We ran rev-vdW-DF2//r2SCAN+rVV10 on the etch step (*O)2Si(OH)2 + H2O(g) → (*O)Si(OH)3 + *OH (H2O breaking the Si-O back bond, with a neighbouring group of the surface as the proton's relay; once the site has reacted with 1 H2O) on amorphous SiO2 with 1.4 free OH per nm² (at the Si that starts bonded to O at 1.61, O at 1.63, O at 1.63 and O at 1.64 Å, whose 1.63 Å bond breaks, 1.45 nm² cell) (remark: not checked against measurements; one patch of a glass that a learned potential made; one site of one small amorphous model; the surface is metastable, as it has a lower form) and found that its adsorption energy before reaction (negative if bound) is -0.66 eV and its reaction energy (from the separated reactants to the product, at the best site found) is -0.71 eV.